First-principles data

DFT (r2SCAN) predicts that Sr₃Cu₂O₅ (space group Cmmm, orthorhombic) has a volumetric mass density of 5.654 g/cm³, a nearest-neighbor distance averaged over all atoms of 2.131 Å, a lattice parameter a of 3.975 Å, a lattice constant b of 20.60 Å, a unit-cell edge length c of 3.371 Å and a Cu-site bond length averaged over the 4 nearest neighbours of 1.970 Å.

MS0 predicts that nickel dioxide (space group I4₁/amd, tetragonal) (remark: doubtful: it includes the strain energy of another functional's geometry) has a formation energy per atom of -0.7 eV/atom.

DFT (LDA) predicts that HfTe (space group P4/nmm, tetragonal) has an atomic volume of 23 Å³/atom.

DFT (LDA) predicts that Ga7AlAs2Sb6 (space group Pm) (+2.4% biaxial strain in the (001) plane) has an atomic volume of 27 Å³/atom.

PBEsol+D3(BJ) predicts that Cu₂HgGeS₄ (space group Ama2, orthorhombic) has a density of states within about 0.4 eV of the Fermi energy of 0.350 states/eV per atom.

rMS-RPBEl gives CoAl₃ (space group P6₃/mmc, hexagonal) (+2.25% axial strain in the [0001] direction) an atomic volume of 14 Å³/atom.

sX-LDA gives PbHf₂ZrO₇ (space group P2₁/m, monoclinic) a calculated lowest direct band-gap energy E_dir of 4.250 eV.

DFT (PBEsol) predicts that RuNiCu5Al (space group Pmm2) (at 4 GPa) has an atomic volume of 12 Å³/atom.